Calculated properties

Formula; Symmetry; Case; Method; Remark; Result
OCH3-terminated α-cristobalite SiO2(101) (4.9 OCH3/nm²); -; reaction OMe* + SiMe3(NMe2) → NMe2* + SiMe3(OMe) (SiMe3(NMe2) = (dimethylamino)trimethylsilane), 1.63 nm² periodic slab model; optB88-vdW//r²SCAN+rVV10; r2SCAN+rVV10 missed its lab check on barriers; apparent barrier (transition state vs. separated reactants) 1.19 eV
CoSi2; Fm-3m; B on Si's site; PBEsol + defect scattering theory; not checked against measurements; residual resistivity increase per at.% of defects, dilute limit 20.0 μΩ cm per at.%
Ru; P63/mmc; kink in the close-packed steps (A and B in turn) on the (0001) surface, unreconstructed, from the vicinal (-1 3 -2 18) surface with kinks 6.7 Å apart and terraces 8.4 Å wide, mean of the A and B steps; LDA on rescaled PBEsol geometries; the same calculation in r2SCAN+rVV10 missed its lab check; "kink energy 327 meV; average distance between independent, thermally generated kinks as estimated at 25 °C 45000 nm; average distance between independent, thermally generated kinks as estimated at 200 °C 410 nm; average distance between independent, thermally generated kinks as estimated at 400 °C 38 nm"
amorphous InGaZnO4 (cooled at 3 K/ps); -; In atom (bonded to 6 O at 2.09 to 2.29 Å) (the lower in coupling of 2 such), defect-free, quenched sample 8; HSE06 on r²SCAN geometries; "such values missed their lab check, which had only other elements; a learned potential made the glass"; C_Q(¹¹⁵In) -255 MHz
gas-phase reaction Zr(NiPr2)(OMe)3 → Zr(NHiPr)(OMe)3 + propene; -; -; PBE0-D3(BJ); not checked against measurements; "reaction enthalpy at 298 K 78.6 kJ/mol; ΔS of reaction at T = 298 K and p = 1 bar 185 J/(mol K)"
elementary step Ni(acac)2* → Ni(CH3C(O)CHC(CH2)O)(acac)* + H* over Ni(111); -; acac: acetylacetonate; RPBE//rev-vdW-DF2; the reactant is unbound in this method, so this means little; transition-state energy relative to the adsorbed reactant 0.43 eV
substitutional Al at the Nb site 1.2 Å below the Si-terminated NbSi2(10-12) surface; -; -; BEEF-vdW on rescaled rev-vdW-DF2 geometries; the same calculation in rev-vdW-DF2 missed its lab check on pure metals; "E_f(Al_Nb) with respect to solid Al and Nb 1.54 eV; energy of segregation from the corresponding site 4.1 Å deep to this site (negative if favorable) -1.55 eV"
polar orthorhombic (Pca21) HfO2 with Mg on 3.12% of the cation sites and compensating vacancies on 1.56% of the O sites; -; (111) growth plane, -2% biaxial strain, disorder represented by a single quasi-random Hf31MgO63 supercell; DFT (LDA); not checked against measurements; "mean static relative permittivity at constant strain 20.1; clamped out-of-plane dielectric constant of the film (static) 21.5; one third of the trace of the optical dielectric tensor 5.09; static dielectric constant along the long a axis at fixed strain 17.9; constant-strain static dielectric constant, b-axis component 21.5; clamped static relative permittivity along the polar axis c 21.0"
the gas-phase ion-pair formation e⁻ + Ru(allyl)I(CO) → Ru(allyl)(CO)⁺ + I⁻ + e⁻; -; -; B2GP-PLYP-D3(BJ)//ωB97X-D3(BJ); not checked against measurements; thermochemical reaction threshold ΔE(0 K) 7.18 eV
the reaction BH2OC(CH3)(CHC(CH3)(O))* → acac* + BH2* on Mo(321); -; acac: acetylacetonate; r²SCAN+rVV10//rev-vdW-DF2; not checked against measurements; reaction energy with each species adsorbed separately -0.95 eV
dissociation of adsorbed CH3CH2CHCH2 into adsorbed CH3CHCHCH2 and H on Ir(111); -; -; harmonic transition-state theory on r²SCAN+rVV10//rev-vdW-DF2; the same calculation in rev-vdW-DF2 missed its lab check on barriers; "log10(k_f/s⁻¹) at 200 °C 10.2; log10(k_f/s⁻¹) at 300 °C 10.6; log10(k_f/s⁻¹) at 400 °C 11.0; log10(k_rev/s⁻¹) at 300 °C, per site at unit coverages 4.2; log10 of the probability of reaction per surface impingement from the gas at 300 °C 0.0"
Mo(NtBu)2(NMe2)2 adsorbed on β-Si3N4(0001) with 6.0 NH2 and 6.0 NH per nm²; -; adsorbed as the whole molecule, 0.67 per square nanometre; r²SCAN+rVV10; not checked against measurements; ΔE_ads (negative means binding) -0.83 eV